Computed values

| formula | method | Bader charge on the adsorbate (net) [e] | work-function difference between the surface with and without the adsorbate, one adsorbate per 0.93 nm² [eV] | ω_max of the adsorbate (harmonic) [1/cm] |
|---|---|---|---|---|
| CHC(O)CHCO_ads on ruthenium (10-11) | rev-vdW-DF2 | -1.42 | -0.26 | 3063 |